Simulation summary

Q: What does r2SCAN give for Co3VZr2 (10-10) in P6_3/mmc, no. 194 (slab thickness = 8.7 Å)?
A: The N(E) within ~0.2 eV of E_F is 1.156 states/eV per atom.

Task: estimate the r2SCAN result for CuGaU (11-20) in P6_3/mmc, no. 194 (slab thickness = 6.9 Å).
Answer: magnetic moment 1.04 μB/atom

Q: What does LDA give for STi3 (1 1 0) in Cmcm, no. 63 (slab thickness = 9.4 Å) (remark: doubtful: it includes the strain energy of another functional's geometry)?
A: The surface energy γ is 2.45 J m⁻².

Task: estimate the PBEsol result for a substitutional Ga impurity at the Co site in Al4CoRu3 in P4/mmm, no. 123 (1 out of 4).
Answer: N(E) within ~0.4 eV of E_F 0.643 states/eV per atom

Q: What does LDA give for Cu4GeMg2S4Se4Si in Amm2, no. 38 (remark: doubtful: it includes the strain energy of another functional's geometry)?
A: The alloy formation enthalpy from the Amm2 parent compounds Cu4Mg2SiGeS8 and Cu4Mg2SiGeSe8 is 5.132 meV/atom.

Q: What does PBEsol give for a substitutional Cd impurity at the Mg site (next to 3 Ag, 4 Au, 6 Mg and 1 Rh) in AgAu2Mg4Rh in R-3m, no. 166 (1 out of 16)?
A: The N(E) within ~0.4 eV of E_F is 0.326 states/eV per atom.

Q: What does r2SCAN give for In9Sn2Bi in P4/mmm?
A: The unit-cell parameter a is 4.903 Å and the unit cell dimension c is 13.56 Å.

Task: estimate the r2SCAN result for GeMo4Si3Zr4 in Pm, no. 6.
Answer: N(E) within ~0.4 eV of E_F 0.436 states/eV per atom and alloy formation enthalpy from the Pnma parent compounds ZrMoSi and ZrMoGe -0.689 meV/atom